Crystal	Symmetry	System	Functional	Remark	Result
KSb4F13	I-4	(110) surface, ending in half a plane of K over F, from the bulk band edges	HSE	-	ionization energy 8.18 eV
sapphire (Al2O3)	-	germanium incorporated on the aluminum sublattice (Ge_{Al})	r2SCAN with HSE06 band edges	-	unpaired electron count at charge +1 0.00; unpaired electron count at charge -1 0.00; unpaired electron count at charge -2 1; unpaired electron count at charge -3 0.00
stannite-type HgCu2SiTe4	-	electron self-trapping	r2SCAN+rVV10	no self-trapped carrier was found	trapping energy 0.00 eV
MnFe(PO4)2	Pmn21	(100) surface, ending in 2 O over MnFeP2O4, from the bulk band edges	r2SCAN+U	-	ionization energy 8.22 eV